Calculated properties

Al4Pt2Sc [P4/mmm, no. 123]
functional: DFT (PBE)
mean atomic volume: 16.7 Å^3/atom